Within r2SCAN+rVV10, LaPuNI2Br [No. 12] is found to have an energy above the convex hull of 13 meV atom⁻¹, a crystal binding energy relative to isolated atoms of 4.67 eV/atom, a theoretical density of 6.62 g/cm3 and a ΔH_f (incl. SOC) of -1.799 eV/atom.